Computed values

At the HSE06-D3//r2SCAN+rVV10 level, pyrrole adsorbed on amorphous Al2O3 with 7.2 OH per nm² (coverage 0.90 per nm², intact) (remark: not checked against measurements; one small patch, and a learned potential made the glass; the surface is metastable, as it has a lower form; a bond of the surface opens) shows an adsorption energy (negative if bound) of -1.08 eV.
At the r2SCAN+rVV10//rev-vdW-DF2 level, SiClF3 adsorbed on the Si-terminated (112) surface of tetragonal MoSi2 (remark: the same calculation in rev-vdW-DF2 missed its lab check) shows an adsorption energy (negative if bound) of -0.31 eV and a formation energy (against HF(g), SiH4(g), HCl(g) and H2(g)) of -5.29 eV.
At the RPBE-D3//r2SCAN+rVV10 level, NH2/m-ZrO2(-111) (clean surface) (non-dissociative adsorption, θ = 0.75 nm⁻²) (remark: not checked against measurements) shows an adsorption energy (negative if bound) of -1.08 eV.
At the ωB97M-V//r2SCAN+rVV10 level, atomic O adsorbed on hydroxylated hexagonal La2O3(0001), with 10.0 OH per nm² (0.83 adsorbates per nm²) (remark: not checked against measurements; one of several forms of this termination; the surface is metastable, as it has a lower form; a bond of the surface opens) shows an adsorption energy (negative if bound) of -0.82 eV and an adsorption energy (against half a free O2 molecule) of 1.86 eV.
According to rev-vdW-DF2//r2SCAN+rVV10, adsorbed CF3COOH on amorphous HfO2 at an OH coverage of 6.7 groups per nm² (non-dissociative adsorption, θ = 0.84 nm⁻²) (remark: not checked against measurements; one small patch, and a learned potential made the glass; at best metastable, as a reacted form is lower in r2SCAN+rVV10; a bond of the surface opens) has an adsorption energy (negative if bound) of -0.98 eV.
At the ωB97M-V//r2SCAN+rVV10 level, MeCHO adsorbed on diamond(100)-(2×1), with one H on each dimer atom (coverage 0.99 per nm², intact) (remark: not checked against measurements) shows an adsorption energy (negative if bound) of -0.29 eV.
According to vdW-DF2, Ti(NMe2)4 adsorbed on bare Co(0001) (non-dissociative adsorption, θ = 0.68 nm⁻²) (remark: the same calculation in r2SCAN+rVV10 missed its lab check) has an adsorption energy (negative if bound) of -0.71 eV.
According to r2SCAN+rVV10, CH2 on the hydroxylated (001) facet of anatase-phase TiO2 carrying 4.7 terminal OH groups per nm² (non-dissociative adsorption, θ = 0.78 nm⁻²) (remark: not checked against measurements; the real surface's reconstruction is left out; at best metastable, as a reacted form is lower in r2SCAN+rVV10) has an adsorption energy (negative if bound) of -2.36 eV.
At the RPBE level, atomic S adsorbed on TiN(111), with a full layer of NH in the places of the next N (1.08 adsorbates per nm²) (remark: not checked against measurements; an idealized termination; a bond of the surface opens) shows an adsorption energy (negative if bound) of -2.92 eV.
According to RPA@PBEsol//r2SCAN+rVV10, HfCl4 adsorbed on bare Ir(111) (coverage 0.98 per nm², intact) (remark: not checked against measurements) has an adsorption energy (negative if bound) of -1.87 eV.
At the RPBE-D3//r2SCAN+rVV10 level, SiH(NMe2)3 adsorbed on amorphous SiO2 with 4.1 Si-CH3 per nm² (coverage 0.69 per nm², intact) (remark: not checked against measurements; one small patch, and a learned potential made the glass) shows an adsorption energy (negative if bound) of -0.71 eV.
At the optB88-vdW//rev-vdW-DF2 level, cyclo-C(CCH2)CHCHCHCH adsorbed on the Al/Ir-terminated IrAl(110) surface (remark: the same calculation in rev-vdW-DF2 missed its lab check) shows an adsorption energy (negative if bound) of -2.74 eV and a formation energy (against CH4(g) and H2(g)) of 7.35 eV.
At the HSE06-D3//r2SCAN+rVV10 level, NH2/Cu2O(111), clean surface (non-dissociative adsorption, θ = 0.81 nm⁻²) (remark: not checked against measurements; distant slab atoms move, so it may depend on the cell's size; the surface is metastable, as it has a lower form) shows an adsorption energy (negative if bound) of -2.78 eV.
According to ωB97M-V//r2SCAN+rVV10, CF4 on Si(100)-(2×1) with each dimer atom capped by a single F (non-dissociative adsorption, θ = 0.85 nm⁻²) (remark: not checked against measurements) has an adsorption energy (negative if bound) of -0.25 eV.
According to vdW-DF2, AlCl3 on clean Re(0001) (non-dissociative adsorption, θ = 0.95 nm⁻²) (remark: the same calculation in r2SCAN+rVV10 missed its lab check; counts from the monomer, though the vapour can be largely dimers) has an adsorption energy (negative if bound) of -1.40 eV.
At the r2SCAN+rVV10 level, H2S on clean Cu(100) (non-dissociative adsorption, θ = 0.99 nm⁻²) (remark: this method missed its lab check) shows an adsorption energy (negative if bound) of -0.67 eV.